[PBE+D3(BJ)] S2Se2TaW (space group P3m1), Bi on the Ta site (next to 3 S and 3 Se), 1 in 6: average DOS within approximately ±0.4 eV of the Fermi level = 0.313 states/eV per atom